Calculated properties

Within PBEsol on HSE06 geometries, a Hf-site vacancy (V<sub>Hf</sub>) in HfSiO<sub>4</sub> (hafnium orthosilicate) in I4<sub>1</sub>/amd, No. 141 (charge -3, spin 1/2, about Cs symmetry, nucleus: Si with 4 O at 1.58 to 1.66 Å, 3.24 Å from the atom with the most spin) (remark: this charge is never the stable one) is found to have a Voronoi spin population of the atom of -0.002 electrons.
Within GGA-PBEsol, C at the coincidence interface of Ru(0001) with N-terminated wurtzite AlN(000-1) (one solute atom per 0.76 nm², matched at 4:3 surface cells, rotated by 30°, AlN strained by 0.5% and 0.5%) (remark: the same calculation in r2SCAN missed its lab check; an idealized interface, with no sites tried inside the AlN; includes a transfer of charge that parted faces wouldn't have) is found to have a free-surface minus interface segregation energy per solute atom (Rice-Wang, negative = embrittling), with the solute on the AlN fracture surface of -3.07 eV.
CH<sub>2</sub>NCH(ads) → CH<sub>2</sub>N(ads) + CH(ads) on Si-terminated t-MoSi<sub>2</sub>(112) was studied in r2SCAN+rVV10//rev-vdW-DF2 (remark: the same calculation in rev-vdW-DF2 missed its lab check; the surface itself rearranges), where its activation energy from the adsorbed reactant equals 1.47 eV.
Within ωB97M-V//ωB97X-D3(BJ), the reaction Os(OH)<sub>2</sub>(g) + e⁻ → Os(OH)(g) + OH⁻(g) (remark: not checked against measurements; a ground state's spin is unsure) is found to have a thermodynamic threshold energy at 0 K of 2.64 eV.
The B step (close-packed, with a triangular microfacet) on the (111) surface of Al in Fm-3m (unreconstructed, one layer high, from the vicinal (221) surface with terraces 8.2 Å wide) was studied in r2SCAN+rVV10 on rescaled PBEsol geometries (remark: this method missed its lab check), where its formation energy per step-edge period equals 274 meV and its step line energy equals 97.3 meV/Å.
An O atom (bonded to 3 Ga; 3.81 Å from the defect) at interstitial H (charge +1; as a hydroxyl; nearest metals In at 2.7 Å, Ga at 2.7 Å, In at 2.7 Å, Ga at 2.8 Å and In at 2.9 Å) in amorphous In-Ga oxide (In:Ga = 1:1) was studied in r²SCAN (remark: such values missed their lab check; a learned potential made the glass; includes a lasting rearrangement of the glass), where its C_Q(¹⁷O) equals 6.32 MHz and its quadrupolar asymmetry parameter η<sub>Q</sub> equals 0.29.
Within r2SCAN+rVV10, Hf<sub>0.5</sub>Zr<sub>0.5</sub>O<sub>2</sub>:La (Pca2₁, 6.25% cation-site substitution, 1.56% of O sites vacant for charge balance) ((001) layer under equibiaxial strain of -1%, one Hf<sub>15</sub>Zr<sub>15</sub>La<sub>2</sub>O<sub>63</sub> special quasi-random cell, domain-wall-free polarization reversal through the tetragonal phase) (remark: this method missed its lab check; the tetragonal structure is distorted; real films switch at far lower fields) is found to have an ideal coercive field from the steepest point of the switching energy profile, forward of 17.6 MV/cm and an intrinsic E<sub>c</sub> from the steepest slope of the path (backward) of 7.5 MV/cm.
the reaction HCOOH* + O* → HCOO* + OH* on Mo(110) precovered with 10.7 O per nm² (1.12 nm² cell) was studied in optB88-vdW//rev-vdW-DF2 (remark: the same calculation in rev-vdW-DF2 missed its lab check on clean surfaces' barriers; the layer rearranges into a lower form than its reference; the layer has a lower arrangement that the search missed), where its E<sub>TS</sub> − E<sub>IS</sub>, with the reactants adsorbed separately as the initial state equals 0.24 eV.